DFT results

| compound | symmetry | system | theory | remark | result |
|---|---|---|---|---|---|
| Co2Ag(10-10) surface | P-3m1, no. 164 | 6.8 Å slab | PBEsol | - | N(E) within ~0.2 eV of E_F 0.948 states/eV per atom; spin polarization around the Fermi energy -63.38 %; maximum atom-resolved spin moment 1.884 μ_B |
| LaAg2Si2 | I4/mmm, no. 139 | - | HSE06 | - | N(E) within ~0.2 eV of E_F 0.209 states/eV per atom |
| CaPtAl(010) surface | Pbcm, no. 57 | 15.1 Å slab | PBEsol | - | N(E) within ~0.2 eV of E_F 0.395 states/eV per atom |
| YScAu2Ga2 | P-3m1 | - | mBEEF | - | N(E) within ~0.2 eV of E_F 0.339 states/eV per atom |
| Ti5Ru3 | - | (110)-oriented film, ≈9 Å thick, Ru → Fe substitution at the outermost Ru sites | r2SCAN | - | N(E) within ~0.2 eV of E_F 0.692 states/eV per atom |
| Ca2PtAs2 | - | (001)-oriented film, thickness ≈ 10 Å, indices referred to the ordered cell, P substituted for the outermost As | HSE06 | - | N(E) within ~0.2 eV of E_F 0.407 states/eV per atom |
| Mn2Fe2Co | Fmmm | - | r2SCAN | doubtful: it relaxed to a cell whose proportions differ from the given one's by over 8% | N(E) within ~0.2 eV of E_F 0.741 states/eV per atom; spin polarization around the Fermi energy -60.18 %; shear modulus (VRH average) 52.99 GPa; Young's modulus (Voigt–Reuss–Hill average) 141.1 GPa; maximum atom-resolved spin moment 3.563 μ_B; polycrystalline Poisson's ratio ν (Hill average) 0.332 |
| TiPdNiAu | I-4m2 | (100) surface, 7.7 Å film | r2SCAN+rVV10 | - | N(E) within ~0.2 eV of E_F 0.872 states/eV per atom |
| CoAuCu4Sn6(100) surface | C2/m, no. 12 | 6.2 Å slab | SG4 | - | N(E) within ~0.2 eV of E_F 0.573 states/eV per atom |
| EuAu2Ge2(100) surface | I4/mmm, no. 139 | 4.4 Å slab | PBEsol | doubtful | N(E) within ~0.2 eV of E_F 1.222 states/eV per atom |
| LaPdZnGa2(100) surface | I-4m2, no. 119 | 6.5 Å slab | PBEsol | - | N(E) within ~0.2 eV of E_F 0.677 states/eV per atom |
| ScMnSi(100) surface | P4/nmm, no. 129 | 3.7 Å slab | r2SCAN | - | N(E) within ~0.2 eV of E_F 0.879 states/eV per atom; spin polarization around the Fermi energy 21.90 %; maximum atom-resolved spin moment 3.081 μ_B |
| AuCu5 | Cmmm, no. 65 | - | LDA | - | N(E) within ~0.2 eV of E_F 0.287 states/eV per atom |
| La3RhPt2In3 | P-62m, no. 189 | - | PBEsol | - | N(E) within ~0.2 eV of E_F 0.747 states/eV per atom |
| Pt3Au2Cu4 | C2/m | (100) surface, 8.0 Å film | HSE06 | - | N(E) within ~0.2 eV of E_F 0.283 states/eV per atom |
| Nb2WS4Se2 | Cm, no. 8 | - | r2SCAN | - | N(E) within ~0.2 eV of E_F 0.617 states/eV per atom |
| ZrCoGe(010) surface | Pnma, no. 62 | 9.7 Å slab | PBEsol | - | N(E) within ~0.2 eV of E_F 0.877 states/eV per atom |
| YScAu2Ge2(11-20) surface | P3m1, no. 156 | 6.5 Å slab | PBEsol | - | N(E) within ~0.2 eV of E_F 0.682 states/eV per atom |
| ordered AlAs0.5Sb0.5(010) surface | Amm2, no. 38 | 8.1 Å slab | PBEsol | - | N(E) within ~0.2 eV of E_F 0.425 states/eV per atom |
| Pd4Au3 | - | (001) film, about 10 Å thick ({110} on the underlying cubic axes), with Ag for the outermost Pd | r2SCAN | - | N(E) within ~0.2 eV of E_F 0.386 states/eV per atom |
| Ru2Si(001) surface | C2/m, no. 12 | 10.8 Å slab | r2SCAN | - | N(E) within ~0.2 eV of E_F 0.657 states/eV per atom |
| MgTiAuAg(110) surface | F-43m, no. 216 | 4.6 Å slab | r2SCAN | - | N(E) within ~0.2 eV of E_F 0.896 states/eV per atom |
| TaVMo | P4/nmm | (100) surface, 7.8 Å film | PBEsol | - | N(E) within ~0.2 eV of E_F 0.909 states/eV per atom |
| Pd2AgCu3(101) surface | P4/mmm, no. 123 | 5.7 Å slab | r2SCAN | - | N(E) within ~0.2 eV of E_F 0.317 states/eV per atom |
| YIrGe(110) surface | Pnma, no. 62 | 3.6 Å slab | HSE06 | - | N(E) within ~0.2 eV of E_F 0.302 states/eV per atom |
| V4Ni2P3 | Amm2, no. 38 | - | HISS | - | N(E) within ~0.2 eV of E_F 0.392 states/eV per atom |
| LaSc2Ga2 | I4/mmm | - | r2SCAN+SOC | - | N(E) within ~0.2 eV of E_F 0.714 states/eV per atom |
| MgYPd | - | (001)-oriented film, film thickness ~13 Å, plane indexed on the ordered lattice | r2SCAN | - | N(E) within ~0.2 eV of E_F 0.734 states/eV per atom |
| Ca5Mg4Y(101) surface | P4/mmm, no. 123 | 7.6 Å slab | HSE06 | - | N(E) within ~0.2 eV of E_F 0.896 states/eV per atom |
| Ir3Ni(100) surface | I4/mmm, no. 139 | 3.7 Å slab | r2SCAN | - | N(E) within ~0.2 eV of E_F 1.822 states/eV per atom |
| GdAl2Si2 | P-3m1 | (11-20) surface, 8.3 Å film | HSE06 | - | N(E) within ~0.2 eV of E_F 0.322 states/eV per atom; spin polarization around the Fermi energy 18.69 %; maximum atom-resolved spin moment 7.274 μ_B |
| cobalt monoboride (CoB) | I4_1/amd, no. 141 | (110)-oriented surface, 4.1 Å slab | LDA | - | N(E) within ~0.2 eV of E_F 0.637 states/eV per atom |